crystal & space group & theory & result \\
\hline
CaZrAs & I4/mmm, #139 & r2SCAN & density 4.91 g/cm³; cohesive energy 4.57 eV/atom; states at Fermi level 0.668 per eV per atom \\
SrMnWO6 & P21/c, #14 & r2SCAN+U & density 6.26 g/cm³; energy above competing phases 151 meV/atom \\